Computed values

Q: What does DFT-LDA give for CdIn2GeO6 (P-6m2)?
A: The DOS within ~0.2 eV of E_F is 0.080 states/eV per atom.

Task: estimate the MS2 result for cubic ordered Si0.5Sn0.5 (Fm-3m, cubic) (remark: doubtful: it includes the strain energy of another functional's geometry).
Answer: formation energy per atom 0.4 eV atom⁻¹

Task: estimate the DFT (PBEsol) result for RuCuGa6 (P-6m2).
Answer: volume per atom 16 Å³/atom

Task: estimate the PET-OMat-S (machine-learned potential) result for L12 Fe3Ni (Pm-3m, cubic).
Answer: formation energy per atom 0.1 eV atom⁻¹